First-principles data

RhCu2Al2 (No. 160) by LDA => density of states within about 0.4 eV of the Fermi level 0.473 states/eV per atom
rock salt LaAs (No. 225), point defect Zr_{La}, on 1 of 27 sublattice sites by GGA-PBEsol => density of states within about 0.4 eV of the Fermi level 0.160 states/eV per atom
TiNbAlC (No. 164), neutral point defect H_{i}, supercell size: 32 atoms by LDA => density of states within about 0.4 eV of the Fermi level 0.318 states/eV per atom
CoNiSi (No. 216) by GGA-PBEsol (remark: doubtful) => density of states within about 0.4 eV of the Fermi level 1.270 states/eV per atom, spin polarisation near the Fermi level -49.33 %
CuSnO2 (Pm), neutral Sn vacancy (site 2 of 3), 24-atom cell by LDA => density of states within about 0.4 eV of the Fermi level 0.314 states/eV per atom
W2MoReSe8 (Pmm2), P substituting for Se (site 1 of 4), 1 in 16 by rev-vdW-DF2 (remark: doubtful: the cells may differ in a second way, such as a distortion that only some of them made, so their differences needn't come from the stated change) => density of states within about 0.4 eV of the Fermi level 0.282 states/eV per atom
HfNbAlC (No. 187) by AM05 => density of states within about 0.4 eV of the Fermi level 0.319 states/eV per atom
WVS2Te2 (P-6m2), Sb substituting for Te, 25% Sb by LDA => density of states within about 0.4 eV of the Fermi level 0.442 states/eV per atom, spin polarisation near the Fermi level -6.30 %, net spin moment of the cell 0.745 μB, largest spin moment on one atom 0.518 μB
ReMo3S5Se3 (Pm) by BLYP => density of states within about 0.4 eV of the Fermi level 0.261 states/eV per atom
Fe4Cu2PtNi (No. 38) by GGA-PBEsol => density of states within about 0.4 eV of the Fermi level 0.828 states/eV per atom, spin polarisation near the Fermi level -41.90 %, largest spin moment on one atom 2.603 μB, energy of mixing from Fe6PtNi and Cu6PtNi in the P-6m2 structure 4.691 meV/atom
TaNb3N4 (No. 187), point defect C_{N} (next to 6 Nb), on 1 of 16 sublattice sites by vdW-DF-cx (remark: doubtful) => density of states within about 0.4 eV of the Fermi level 0.178 states/eV per atom
CSi5 (No. 156), point defect Co_{Si} (site 2 of 5), on 1 of 20 sublattice sites by LDA => density of states within about 0.4 eV of the Fermi level 0.241 states/eV per atom
NaYBi (I4/mmm) by GGA-PBE => density of states within about 0.4 eV of the Fermi level 0.473 states/eV per atom
Ti2CdPb (No. 47), point defect In_{Cd}, on 1 of 8 sublattice sites by r²SCAN => density of states within about 0.4 eV of the Fermi level 0.773 states/eV per atom
TiSi (No. 65), point defect W_{Ti}, on 1 of 16 sublattice sites by r2SCAN+SOC => density of states within about 0.4 eV of the Fermi level 0.556 states/eV per atom
NaGa4 (No. 139), neutral point defect B_{i}, supercell size: 25 atoms by GGA-PBEsol => density of states within about 0.4 eV of the Fermi level 0.278 states/eV per atom
TiHfCN (No. 160) by r²SCAN => density of states within about 0.4 eV of the Fermi level 0.288 states/eV per atom
MoAs2 (No. 12) by LAK => density of states within about 0.4 eV of the Fermi level 0.320 states/eV per atom
delta-Ni2Al3 by r²SCAN => density of states within about 0.4 eV of the Fermi level 0.262 states/eV per atom
cuprostibite (Cu2Sb), point defect Pd_{Cu} (12-fold site), on 1 of 16 sublattice sites by GGA-PBEsol => density of states within about 0.4 eV of the Fermi level 0.313 states/eV per atom
NbMoSe3Te (P3m1) by GGA-PBEsol => density of states within about 0.4 eV of the Fermi level 0.450 states/eV per atom
GeSiCSn (No. 160), point defect Sb_{Sn}, on 1 of 7 sublattice sites by GGA-PBEsol => density of states within about 0.4 eV of the Fermi level 0.147 states/eV per atom
Pt2Bi3 (No. 194), point defect Pb_{Bi} (4-fold site), with 4.17% lead by GGA-PBEsol => density of states within about 0.4 eV of the Fermi level 0.500 states/eV per atom
Hf2SeTe3 (P3m1), P substituting for Se, 1 in 4 by optB88-vdW => density of states within about 0.4 eV of the Fermi level 0.364 states/eV per atom